Simulation summary

| compound | space group | theory | net magnetization [Bohr magnetons per atom] |
|---|---|---|---|
| MgB2O4 | I-4, #82 | r2SCAN meta-GGA | 0.0 |
| MoNiP2 | P63/mmc | r2SCAN meta-GGA | 0.0 |